r²SCAN molecular dynamics gives the recoil ejection of Al from the surface of bare α-Al2O3 (0001) slab (kick 50° from the outward normal at a random open azimuth to the outermost Al, which has 3 Al-O bonds to the surface, 1.37 nm² cell at 0 K, single trajectory after a 24.06 eV recoil) a greatest force pulling the Al back of 6.06 eV/Å, a rise of the Al at the greatest force of 1.47 Å, an angle of its flight from the normal (as the Al comes clear) of 62 degrees, a kinetic energy of its lateral motion (as the Al comes clear) of 5.32 eV, a kinetic energy of the slab (as the Al comes clear) of 1.87 eV and a largest displacement in the slab (as the Al comes clear) of 0.37 Å.